DFT results

rev-vdW-DF2 run on decomposition of adsorbed CCHCHCC(C)O to adsorbed CCHCHC and adsorbed CCO on the Ir(111) surface (remark: this method missed its lab check) finished: activation barrier relative to the adsorbed reactant = 0.61 eV
optB88-vdW//rev-vdW-DF2 run on CH3C(C)CHC(C)CH3* dissociation into CH3C(C)CHCCH3* and C* on Ru(0001) (remark: the same calculation in rev-vdW-DF2 missed its lab check) finished: activation barrier relative to the adsorbed reactant = 1.61 eV